First-principles data

With r2SCAN+U, we obtain for Ni2GeO4 [Fd-3m] a magnetisation with spins free to turn of 0.00 T and a lead of the lowest order, collinear or not, over parallel spins of 4 meV per magnetic atom. With r2SCAN, we obtain for Cu3Fe3Se8 [R-3m, no. 166] an energy of formation of -0.24 eV/atom. With r2SCAN+rVV10, we obtain for Ca2Bi2(PO4)3Cl [P1, no. 1] an energy of formation of -2.51 eV/atom. With r2SCAN+rVV10, we obtain for Mg2(SO4)S [P21/c, no. 14] a volume of 14.0 Å³/atom.